PBEsol ΔSCF on r²SCAN+rVV10 geometries run on β-Si₃N₄(0001) termination carrying 6.0 NH₂ + 6.0 NH per nm², N atom (in C10H24MoN3; bonded to 2 C and Mo) of the adsorbed product of the step N-H* + Mo(NtBu)2(NMe2)2 → N-Mo(NtBu)2(NMe2)* + HNMe2, adsorbate coverage of 0.67 per nm² (remark: not checked against measurements; the product may have lower forms) finished: core-level N 1s binding-energy shift (relative to N bonded to 2 C and Mo in gaseous Mo(NtBu)2(NMe2)2) = -0.78 eV
PBEsol ΔSCF on r²SCAN geometries run on AlN, Nᵢ, charge -1, atom: N with 1 N at 1.51 Å and 4 Al at 1.75 to 2.03 Å, part of the defect (remark: such values missed their lab check) finished: N 1s XPS chemical shift relative to the defect-free host = -0.39 eV
PBEsol ΔSCF on r²SCAN+rVV10 geometries run on (101) face of alpha-cristobalite SiO₂ carrying 4.9 hydroxyls per square nanometre as single silanols, N atom (in a molecule with no bond to the surface; bonded to H and 2 Si; accepting an H bond from O) of intact adsorbed SiMe3(NHSiMe3), adsorbate coverage of 0.61 per nm² (remark: not checked against measurements) finished: core-level N 1s binding-energy shift (relative to N bonded to H and 2 Si in gaseous SiMe3(NHSiMe3)) = 0.45 eV
PBEsol ΔSCF on HSE06 geometries run on SiO₂/GaN (polar faces), N atom (bonded to 1 H at 1.00 Å and 3 Ga at 1.95 to 1.96 Å; bonded to the added H; 6.2 Å into the GaN from the interface at the N face (000-1) of GaN) at interstitial H (charge +1; 5.2 Å into the GaN from the interface at the N face (000-1) of GaN) in a stack (remark: atoms' shifts narrowly missed their lab check; one small model of the interface) finished: ΔBE (N 1s, same atom, with defect minus without) = 1.03 eV, initial-state term of ΔEB(N 1s) relative to the same atom in the defect-free model = 0.65 eV, final-state contribution to the N 1s core-level shift relative to the same atom without the defect = 0.38 eV